Compound	Space group	Theory	Result
Ga₃Pd₂RuSc₃	P6̄2m	DFT-r2SCAN	interband ε2 (3 eV) 20; interband ε2 (5 eV) 8.3
YB₁₂H₁₂	C2/c	DFT-r2SCAN	volume 10 Å³/atom
C5H9N3	P21/c	DFT-r2SCAN	r2SCAN gap without the coupling 5.06 eV
In₃SbTe₂	I4/mmm	DFT-HSE06	calculated band gap with spin-orbit coupling 0.00 eV
C₁₃H₁₀CuN₂O₆	P1̄	r²SCAN+rVV10	hole mass (at 5° from [101]) 7.4 m_e; hole mass (at 15° from [011]) 28 m_e
α-HfNBr	-	r²SCAN+rVV10 shifted to the HSE06 gap	refractive index at long wavelengths 2.24; electronic permittivity 5.00; refractive index at 589 nm 2.32; birefringence at long wavelengths 0.251; birefringence at 589 nm 0.306; Abbe number 19
Pt₆RhHf	P4/mmm	DFT-r2SCAN	electrons per atom (filled shells, Hf 5d) 2.9; band centre from the Fermi level (filled shells, Hf 5d) -3.89 eV; electrons per atom (filled shells, Rh 4d) 8.2; band centre from the Fermi level (filled shells, Rh 4d) -2.39 eV; electrons per atom (filled shells, Pt 5d) 8.9; band centre from the Fermi level (filled shells, Pt 5d) -3.58 eV
AuPt₈	Immm	DFT-r2SCAN	mean Bader charge (Pt) -0.01 e; mean Bader charge (Au) 0.05 e